* Y2Ir5B4 in Fmmm: r²SCAN shear modulus G 121 GPa, Young's modulus (Y) 309 GPa
* N3TiZr2 in Immm: PBEsol shear modulus G 165 GPa, Young's modulus (Y) 412 GPa
* Ca2NiGa in R3m: r²SCAN shear modulus G 7 GPa, Young's modulus (Y) 18 GPa
* GaLiPo2 in I-42d: r2SCAN+rVV10 shear modulus G 11 GPa, Young's modulus (Y) 28 GPa
* BiAlO2 in P63/mmc: r²SCAN shear modulus G 48 GPa, Young's modulus (Y) 130 GPa
* Zr5Hg3 in I4/mcm: r²SCAN shear modulus G 46 GPa, Young's modulus (Y) 122 GPa
* O9P3Sc in Cc: r²SCAN shear modulus G 39 GPa, Young's modulus (Y) 93 GPa
* I2Te2V in C2/m: r2SCAN+D4 shear modulus G 9 GPa, Young's modulus (Y) 24 GPa
* Ti3O3N2 in Cmcm: r²SCAN shear modulus G 92 GPa, Young's modulus (Y) 238 GPa
* AlGe3Pt4 in Pm: r²SCAN shear modulus G 68 GPa, Young's modulus (Y) 179 GPa
* Ba2Ge2Se5 in Pnma: r2SCAN+rVV10 shear modulus G 17 GPa, Young's modulus (Y) 42 GPa
* C2CuN2S2 in P-1: r2SCAN+rVV10 shear modulus G 11 GPa, Young's modulus (Y) 29 GPa